Simulation summary

When SiH3Br adsorbed on Si-terminated t-WSi2(112) is calculated with rev-vdW-DF2 (remark: this method missed its lab check), the adsorption energy, with more negative values meaning stronger binding is -0.40 eV and the reaction energy to form it from the gases SiH4, HBr and H2 is -1.13 eV.

When EtOH adsorbed on fluorinated wurtzite ZnO(10-10), with 11.9 F per nm² (non-dissociative adsorption, θ = 0.75 nm⁻²) is calculated with HSE06-D3//r²SCAN+rVV10 (remark: not checked against measurements; the surface is metastable, as it has a lower form), the E_ad (negative values indicate attraction to the surface) is -0.98 eV.

When Ti(NMe2)4 adsorbed on Si(111), with one H on each top Si atom (coverage 0.87 per nm², intact) is calculated with r²SCAN+rVV10 (remark: not checked against measurements), the E_ad (negative values indicate attraction to the surface) is -0.53 eV.

We ran r²SCAN+rVV10//rev-vdW-DF2 on HCl on Mo(110) with 8.0 preadsorbed N atoms per nm² (in-plane cell area 1.12 nm²) (remark: the same calculation in rev-vdW-DF2 missed its lab check on clean surfaces; an adsorbed state may be short-lived) and found that its adsorption energy, with more negative values meaning stronger binding is -0.38 eV.

When ZnMe2 adsorbed on fluorinated monoclinic HfO2(-111), with 18.3 F per nm² (non-dissociative adsorption, θ = 0.76 nm⁻²) is calculated with HSE06-D3//r²SCAN+rVV10 (remark: not checked against measurements; the surface is metastable, as it has a lower form), the E_ad (negative values indicate attraction to the surface) is -0.51 eV.

When HCl adsorbed on β-Si3N4(10-10) with 4.5 NH2 and 4.5 NH per nm² (coverage 0.76 per nm², intact) is calculated with HSE06-D3//r²SCAN+rVV10 (remark: not checked against measurements; at best metastable, as a reacted form is lower in r2SCAN+rVV10), the E_ad (negative values indicate attraction to the surface) is -0.25 eV.

When Ti(0001) with adsorbed H2O and no other surface species or termination layer (non-dissociative adsorption, θ = 0.84 nm⁻²) is calculated with vdW-DF2 (remark: the same calculation in r2SCAN+rVV10 missed its lab check; at best metastable, as a reacted form is lower in r2SCAN+rVV10), the E_ad (negative values indicate attraction to the surface) is -0.76 eV.

When NH3(ads) on Ru(0001) precovered with cyclopentadienyl (Cp) groups at 1.9 per nm² (in-plane cell area 1.59 nm²) is calculated with optB88-vdW//rev-vdW-DF2 (remark: the same calculation in rev-vdW-DF2 missed its lab check on clean surfaces), the adsorption energy, with more negative values meaning stronger binding is -0.81 eV.

We ran RPBE//rev-vdW-DF2 on CO on Rh(111) with 4.0 preadsorbed I atoms per nm² (in-plane cell area 1.01 nm²) (remark: the same calculation in rev-vdW-DF2 missed its lab check on clean surfaces) and found that its adsorption energy, with more negative values meaning stronger binding is -1.31 eV and its coverage-induced change in adsorption energy from the clean surface (positive if weaker) is 0.28 eV.

We ran RPBE//rev-vdW-DF2 on BH2Cl(ads) on Co(0001) (remark: the same calculation in rev-vdW-DF2 missed its lab check) and found that its adsorption energy, with more negative values meaning stronger binding is -1.12 eV and its reaction energy to form it from the gases BH3, HCl and H2 is -2.00 eV.

When OH adsorbed on α-cristobalite SiO2(101) with 2.4 OSiMe3 and 2.4 OH per nm² (non-dissociative adsorption, θ = 0.61 nm⁻²) is calculated with ωB97M-V//r²SCAN+rVV10 (remark: not checked against measurements; one of several forms of this termination; at best metastable, as a reacted form is lower in r2SCAN+rVV10), the E_ad (negative values indicate attraction to the surface) is -0.60 eV.

We ran RPBE-D3//r²SCAN+rVV10 on HI on a suspended single layer of MoS2 (non-dissociative adsorption, θ = 0.72 nm⁻²) (remark: not checked against measurements) and found that its E_ad (negative values indicate attraction to the surface) is -0.22 eV.